Calculated properties

the gas-phase dissociative electron attachment e⁻ + W(PF3)4 → W(PF3)3 + PF3⁻ by r²SCAN-D4//ωB97X-D3(BJ) (remark: not checked against measurements) => thermochemical threshold energy at 0 K 2.08 eV
the gas-phase dissociative electron attachment e⁻ + BMe2(tBu) → BMe(tBu)⁻ + CH3 by ωB97M-V//ωB97X-D3(BJ) (remark: not checked against measurements) => thermochemical threshold energy at 0 K 4.35 eV
gas-phase dissociative ionization of CoCl2(thf) forming the CoCl2⁺ ion and neutral tetrahydrofuran plus 2 e⁻, thf: tetrahydrofuran by ωB97M-V//ωB97X-D3(BJ) (remark: not checked against measurements) => thermochemical threshold energy at 0 K 11.83 eV
gas-phase dissociative ionization e⁻ + Mg(NH2)(NEt2) → Mg(NEt2) + NH2⁺ + 2 e⁻ by CCSD(T)//ωB97X-D3(BJ) (remark: not checked against measurements) => thermochemical threshold energy at 0 K 14.80 eV
gas-phase dissociative electron attachment e⁻ + VO(OEt)3 → VO(OEt)2⁻ + OEt by ωB97M-V//ωB97X-D3(BJ) (remark: not checked against measurements; a structure keeps a stray imaginary mode) => thermochemical threshold energy at 0 K 2.08 eV
gas-phase ion-pair formation e⁻ + Pd(MeCp)(allyl) → Pd(allyl)⁺ + MeCp⁻ + e⁻ by ωB97M-V//ωB97X-D3(BJ) (remark: not checked against measurements) => thermochemical threshold energy at 0 K 7.71 eV
gas-phase dissociative ionization e⁻ + Y(NH2)(OiPr)2 → Y(OiPr)2⁺ + NH2 + 2 e⁻ by r²SCAN-D4//ωB97X-D3(BJ) (remark: not checked against measurements) => thermochemical threshold energy at 0 K 9.10 eV
gas-phase dissociative attachment (e + CHF2CF2CHF2 → CHF2 + CHF2CF2⁻), parent molecule: 1,1,2,2,3,3-hexafluoropropane by CCSD(T)//ωB97X-D3(BJ) (remark: not checked against measurements) => thermochemical threshold energy at 0 K 2.37 eV